DFT results

compound & symmetry & case & theory & formation energy [eV/atom] & observed \\
\hline
orthorhombic Ca$_{2}$Cl$_{5}$Tl & No. 63 & - & r²SCAN+rVV10 & -2.39 & - \\
macedonite (O$_{3}$PbTi) & - & - & r²SCAN & -2.54 & formation enthalpy = -1198.7 kJ/mol (macedonite, 298.15 K) \\
rock-salt ZrN & Fm-3m & no spin & r²SCAN & -1.94 & ZrN (rock-salt, Fm-3m): formation enthalpy = -1.91 eV/atom (298 K) \\
MoBe8Sn4Si3P16 & I-4 & - & HSEsol & -0.29 & - \\
tetragonal AgGaS$_{3}$Zn & No. 122 & - & HSE06 & -0.73 & - \\
hexagonal Co$_{12}$Nb$_{2}$P$_{7}$ & No. 174 & - & r²SCAN & -0.59 & - \\
H-phase CSTi$_{2}$ & - & - & r²SCAN+rVV10 & -1.47 & - \\
rhombohedral SiTeY$_{2}$ & No. 166 & - & HSE06+D3 & -1.35 & - \\
monoclinic Gd$_{2}$MoO$_{6}$ & - & - & r²SCANh & -3.14 & - \\
Ba2Zn4SnSi3 & P4mm & - & r²SCAN & -0.36 & - \\
CaMg3Zn12Te16 & I-4m2 & - & HSEsol & -0.70 & - \\
orthorhombic B$_{3}$CoV & No. 63 & - & r²SCAN+rVV10 & -0.61 & - \\
trigonal Bi$_{2}$PSc$_{3}$ & No. 164 & - & r²SCAN & -1.08 & - \\
tetragonal HfMo$_{5}$Ta$_{4}$ & No. 123 & - & r²SCAN & -0.14 & - \\
monoclinic Ba$_{2}$Cu$_{2}$S$_{5}$Zr & No. 12 & - & r²SCAN & -1.68 & - \\
inverse perovskite GeOSr$_{3}$ & No. 62 & - & HSE06 & -1.46 & - \\